Calculated properties

Ca2Cu4PtGe3 (space group P-4m2), neutral Ge vacancy (4-fold site), 30-atom cell, from the pure elements / PET-OMAD-S (machine-learned potential) / formation energy E_f 1.79 eV
Co2 Cu2 Nb1 Ta1 (space group Cm, No. 8), V_Cu⁰ center (next to 1 Co and 5 Cu), 36-site supercell, all Δμ = 0 relative to the elemental phases / HSE (remark: doubtful: it includes the strain energy of another functional's geometry) / formation energy E_f 0.68 eV
Hf3 S4 Se6 Ti2, Hf_Ti⁰ center (next to 4 S and 2 Se) in a sheet, 30-site supercell, all Δμ = 0 relative to the elemental phases / rev-vdW-DF2 (remark: doubtful: it includes the strain energy of another functional's geometry) / formation energy E_f -0.95 eV
LiAl5O8 (space group P4332), neutral O vacancy (next to 3 Al and 1 Li), 56-atom cell, from the pure elements / MACE-MPA-0 (machine-learned potential) / formation energy E_f 7.61 eV